Calculated properties

Calculations on BaNb<sub>7</sub>O<sub>9</sub>(001) on a NaBr(100) substrate with r2SCAN+rVV10 with HSE06 band edges (remark: this method failed a lab check: a barrier's change between two metals on one substrate) yield a φ<sub>Bn</sub> of 2.29 eV and a φ<sub>Bp</sub> of 3.05 eV. Calculations on Pm-3m ScRh3(110) on F-43m BeS(110) with r2SCAN+rVV10 with HSE06 band edges (remark: this method failed a lab check: a barrier's change between two metals on one substrate) yield a φ<sub>Bn</sub> of 1.84 eV and a φ<sub>Bp</sub> of 2.24 eV. Calculations on the NbB<sub>2</sub>/ZnS(001) metal-semiconductor junction with r2SCAN with HSE06 band edges (remark: this method failed a lab check: a barrier's change between two contacts on one III–V crystal; this method failed a lab check: a barrier's change between two nitrides or other such compounds on Si or Ge) yield a φ<sub>Bn</sub> of 1.15 eV and a φ<sub>Bp</sub> of 2.21 eV. Calculations on monolayer HfSe2 on Ca2N with r2SCAN+rVV10 with HSE06 band edges (remark: this method failed a lab check: a barrier's change between two contacts, against spectra) yield a φ<sub>Bn</sub> of 0.0672 eV and a φ<sub>Bp</sub> of 1.07 eV. Calculations on Fd-3m TiW(100) [bcc (100)] on I4/mcm Ba3SiO5(001) with r2SCAN+rVV10 with HSE06 band edges (remark: this method failed a lab check: a barrier's change between two metals on one substrate) yield a φ<sub>Bn</sub> of 2.02 eV and a φ<sub>Bp</sub> of 2.92 eV. With r2SCAN+rVV10 with HSE06 band edges, we obtain for TiAlN<sub>2</sub>(001) [rock salt (100)] on a ZnGa<sub>2</sub>O<sub>4</sub>(100) substrate (remark: this method failed a lab check: a barrier's change between two metals on one substrate) a φ<sub>Bn</sub> of 0.154 eV and a φ<sub>Bp</sub> of 4.27 eV. Calculations on Ti5Ge3 on GaP(001) with r2SCAN with HSE06 band edges (remark: this method failed a lab check: a barrier's change between two contacts on one III–V crystal; this method failed a lab check: a barrier's change between two nitrides or other such compounds on Si or Ge) yield a φ<sub>Bn</sub> of 1.18 eV and a φ<sub>Bp</sub> of 1.05 eV. With r2SCAN+rVV10 with HSE06 band edges, we obtain for TmIn<sub>3</sub>(111) on an AlN(0001)A substrate, fit 2 (remark: this method failed a lab check: a barrier's change between two metals on one substrate; 4f levels left out) a φ<sub>Bn</sub> of 2.75 eV and a φ<sub>Bp</sub> of 2.90 eV. Calculations on Al(110) on a SiGe(110) substrate with r2SCAN+rVV10 with HSE06 band edges (remark: this method failed a lab check: a barrier's change between two metals on one substrate) yield a φ<sub>Bn</sub> of 0.846 eV and a φ<sub>Bp</sub> of 0.162 eV. Calculations on Ir(100) on a Sr<sub>3</sub>Ti<sub>2</sub>O<sub>7</sub>(001) substrate with r2SCAN+rVV10 with HSE06 band edges (remark: this method failed a lab check: a barrier's change between two metals on one substrate) yield a φ<sub>Bn</sub> of 0.462 eV and a φ<sub>Bp</sub> of 2.99 eV. Calculations on ScSi(001) on an AlN(11-20) substrate, fit 2 with r2SCAN+rVV10 with HSE06 band edges (remark: this method failed a lab check: a barrier's change between two metals on one substrate) yield a φ<sub>Bn</sub> of 2.45 eV and a φ<sub>Bp</sub> of 3.20 eV. With r2SCAN with HSE06 band edges, we obtain for the Ti<sub>3</sub>SiC<sub>2</sub>/CdSe(10-10) metal-semiconductor junction (remark: this method failed a lab check: a barrier's change between two contacts on one III–V crystal; this method failed a lab check: a barrier's change between two nitrides or other such compounds on Si or Ge) a φ<sub>Bn</sub> of -0.323 eV and a φ<sub>Bp</sub> of 1.74 eV.